First-principles data

pristine molybdenum (110) substrate, C atom (bonded to 3 H and Si; one of 4 alike) of intact adsorbed SiMe3(NHSiMe3), coverage 0.89 per nm² | r2SCAN ΔSCF on r2SCAN+rVV10 geometries (remark: its lab check passed, but had no case like this; the hole is probably overscreened in this small cell; a charge-transfer final state, so the main line may lie higher) | core-level C 1s binding energy (from the Fermi level, calibrated to one measured line) 285.08 eV
F⁻-induced Si–N bond scission in Si(OH)3-NHSiH3 (a cluster representing silicon nitride) in water, no further explicit waters, etchant at 1 mol/L, associative path | r2SCAN-D4/SMD//B3LYP-D4 (remark: this method missed its lab check; with so few waters the separated reactants lie too high, so the etchant seems too reactive) | Gibbs energy of the reactant complex relative to the separated reactants (25 °C) -47.2 kJ/mol | Gibbs energy of the first transition state relative to the separated reactants (Si-F forms, 25 °C) -23.6 kJ/mol | Gibbs energy of the intermediate relative to the separated reactants (adduct, 25 °C) -55.3 kJ/mol | Gibbs energy of the second transition state relative to the separated reactants (Si-N breaks and H transfer, 25 °C) 15.8 kJ/mol | Gibbs energy of the product complex relative to the separated reactants (25 °C) -63.5 kJ/mol
zinc-blende BP in F-43m, interstitial As, charge -1 | DFT-HSE06 (remark: from a small supercell, whose images affect the defect strongly) | distance from As to B (the nearest B) 1.94 Å | stretching force constant between As and B (the nearest B) 15.8 eV/Å² | distance from As to B (the 2nd nearest B) 1.98 Å | stretching force constant between As and B (the 2nd nearest B) 13.0 eV/Å² | distance from As to P (the nearest P) 2.07 Å | stretching force constant between As and P (the nearest P) 23.4 eV/Å²
SiMe3(OMe) adsorbed on β-Si3N4(0001) with 6.0 F and 6.0 NH per nm², coverage 0.67 per nm², intact | RPBE-D3//r2SCAN+rVV10 (remark: not checked against measurements) | adsorption energy (negative if bound) -0.44 eV
otherwise hydrogen-terminated Si(110) surface, band of the symmetric Si-H stretch of SiH3 bonded to Si (one mode per cell) at the reacting site before the step SiH3* → SiH* + H2(g) (at two bonded surface atoms (Si-SiH3 and Si-H)), 1.3 nm² cell | DFT-PBEsol | harmonic wavenumber 2123 cm-1
dissociative ionization of gaseous Al(CF3)2 by electron impact to give Al(CF3) + CF3⁺ + 2 e⁻ | r2SCAN-D4//ωB97X-D3(BJ) (remark: not checked against measurements) | thermochemical threshold energy at 0 K 10.88 eV
first intermediate in the aqueous cleavage of the Si-O bond of Si(OSiH3)2(OH)-OSiH3 (a cluster model of SiO2) by two HF, 3 further explicit waters, etchant at 1 mol/L, its parts already together, associative path; at this point: adduct | B3LYP-D4/C-PCM | Si-O distance (bond to the leaving group) 1.770 Å | Si-F distance (new bond) 1.746 Å | angle between the new bond and the bond to the leaving group 178 degrees
[MoO3F(OH)]²⁻ in aqueous solution, distorted trigonal bipyramidal, singlet | ωB97M-V/SMD//B3LYP-D4 with no outer waters | Wiberg bond order from Mo to F 0.29 | lowest Wiberg bond order from Mo to oxo 1.43 | highest Wiberg bond order from Mo to oxo 1.47 | Wiberg bond order from Mo to hydroxide 0.59